First-principles data

With r2SCAN, we obtain for an O atom (neighbours Ga at 1.85 Å (which has 4 O), Zn at 1.87 Å (3 O), In at 2.27 Å (6 O), In at 2.39 Å (6 O); 3.02 Å from the defect) at an O vacancy (charge 0; the missing O was bonded to 2 Ga and 1 Zn; nearest metals Ga at 1.6 Å, Ga at 1.6 Å, Zn at 2.0 Å, Zn at 3.8 Å and In at 3.8 Å) in a-InGaZnO4 (remark: not checked against measurements; a learned potential made the glass; with the core hole its sign may differ) an initial-state O 1s binding-energy shift (relative to its element's mean in the defect-free film) of 0.43 eV and an initial-state O 1s binding-energy shift (relative to the same atom without the defect) of 0.19 eV.